DFT results

[MACE-MPA-0 (machine-learned potential)] tetragonal Pb₂ZrSnO₆ (P4mm): ΔE relative to Pmm2 = -5.00 meV per atom
[GGA-PBEsol] orthorhombic Pb₂ZrTiO₆ (Pmm2), initial structure: Pm: ΔE relative to Pmm2 = -0.02 meV per atom